Compound; Symmetry; System; Theory; Result
Fe8Ti3O16; P2/m; -; r2SCAN+U; volume 11.3 Å³/atom
tetragonal V3Rh2; #139; (105) slab; r2SCAN meta-GGA; surface energy 2.25 J/m2
rhombohedral ScPt; #166; -; r2SCAN meta-GGA; bulk modulus 129 GPa
orthorhombic Ni2RhIn3; #65; (110) slab, spin-paired calculation; r2SCAN meta-GGA; surface energy 1.28 J/m2